Computed values

- β-Si3N4(0001) (clean, reconstructed surface), one impact of a neutral 25 eV C atom, perpendicular impact, aimed 1.78 Å laterally from a N atom lying 0.8 Å beneath the top and 0.46 Å from a Si atom 1.9 Å beneath the top, 0 K slab: r2SCAN molecular dynamics (remark: one trajectory, not a mean) greatest depth of the C (below the host's highest atom, negative above it) 0.89 Å, closest approach of the projectile to any N atom 1.07 Å, closest approach of the projectile to any Si atom 1.18 Å, greatest recoil energy of any of the slab's Si atoms 13.40 eV, greatest recoil energy of any of the slab's N atoms 7.96 eV